Compound; Space group; System; expt.; Theory; Result
Ti-Zn-Al compound Ti2Zn3Al3; #47; -; -; DFT-r2SCAN; heat of formation -0.40 eV per atom
MgBe2Te3; Cc; -; -; r2SCAN+rVV10; "largest eigenvalue of κ_lat (r2SCAN, phonon BTE, T = 300 K) 16.03 W/m-K; isotope effect P = κ_pure/κ_nat − 1 on the lattice thermal conductivity at 300 K in vdW-corrected r2SCAN 13.7 %"
wurtzite ZnSe; P63mc; -; "density = 5.266 g/cm³ (wurtzite); ZnSe (F-43m): cohesive energy = 2.58 eV per atom (printed per chemical bond, four bonds per atom pair)"; r2SCAN+rVV10; "theoretical density 5.34 g/cm³; E_hull (compound itself excluded from the hull) -490 meV atom⁻¹; cohesion energy 3.02 eV per atom"
calcium beryllium phosphide CaBe2P2; #164; -; -; MPB, on r2SCAN with the gap of HSE06; minimum pitch between two waveguides at 1550 nm 1245 nm
Ba2Bi2O2Te3; C2/m; gap: HSE06, wavelength: 1550, thickness: 500; -; an independent-particle absorption spectrum (r2SCAN, shifted to HSE06's gap); "calculated energy of the absorption threshold above the fundamental gap 0.18 eV; n(1550 nm) 3.37; Δn(1550 nm) 1.384"
AgZn2GaSe4; I-42m; -; -; DFT-r2SCAN; "shear modulus 24 GPa; E-modulus 63 GPa"
barium molybdenum oxide Ba6Mo3O14; #143; -; -; r2SCAN+U, with HSE06's ε∞; static dielectric constant ε0 12.1
Sn(CO3)2; #205; -; -; DFT-r2SCAN; "theoretical density 3.70 g/cm³; cohesion energy 5.44 eV per atom"